Computed values

Crystal & Symmetry & Functional & Remark & Bulk over shear modulus & Longitudinal sound speed [km/s] & Transverse sound speed [km/s] & Mean sound speed [km/s] & Debye temperature [K] & Minimum lattice thermal conductivity [W/(m K)] \\
\hline
La8Sb5Se & I-4 & r²SCAN+rVV10 & metallic, and in good metals electrons carry most of the heat & 2.05 & 3.83 & 2.08 & 2.32 & 219 & 0.45 \\